At the r2SCAN+rVV10 level, SrWN₃ (P2₁/c, monoclinic) shows a heat of formation of -0.69 eV atom⁻¹.
According to HSE06+D3, nitrate of potash phase II has a heat of formation of -1.06 eV atom⁻¹. In experiments on it, the formation enthalpy is -493 kJ/mol (298 K).